Computed values

Calculations on Al_Si + H near the 4H-SiC/SiO2 interface (polar faces) (depth 3.2 Å in the 4H-SiC, SiO2 on Si-face (0001), interface 1) with DFT-HSE06 (remark: one site in one model; not checked against measurements) yield a binding energy (positive if bound) relative to interstitial H 7.0 Å into the 4H-SiC, Fermi level at the VBM of 4H-SiC of 1.26 eV, a ΔE_b (positive if bound) with respect to H_i 7.0 Å deep in the 4H-SiC, E_F at midgap(4H-SiC) of 1.43 eV and a H binding energy, interstitial reference 7.0 Å into the 4H-SiC (positive = bound), n-type limit with E_F at the 4H-SiC CBM of -1.25 eV.